Simulation summary

compound  space group  case  method  result
tetragonal Pd₅Au₂Te  I4/mmm, #139  recoil-free γ-ray resonance absorption by gold-197  DFT-r2SCAN  electric quadrupole splitting at the gold nucleus 0.35 mm/s; EFG Vzz (Au) 3.26 ×10²¹ V/m²; Au quadrupolar asymmetry parameter ηQ 0.00
Zr3IrCu2  Cmmm  193Ir Mössbauer spectrum  DFT-r2SCAN  electric quadrupole splitting at the iridium nucleus 1.86 mm/s; EFG Vzz (Ir) 11.5 ×10²¹ V/m²; Ir quadrupolar asymmetry parameter ηQ 0.53
orthorhombic Mg₂IrZn  Cmcm, #63  recoil-free γ-ray resonance absorption by iridium-193  DFT-r2SCAN  electric quadrupole splitting at the iridium nucleus -1.58 mm/s; EFG Vzz (Ir) -9.55 ×10²¹ V/m²; Ir quadrupolar asymmetry parameter ηQ 0.68
tetragonal La₂AuGa₇  P4mm, #99  recoil-free γ-ray resonance absorption by gold-197  DFT-r2SCAN  electric quadrupole splitting at the gold nucleus -0.12 mm/s; EFG Vzz (Au) -1.13 ×10²¹ V/m²; Au quadrupolar asymmetry parameter ηQ 0.00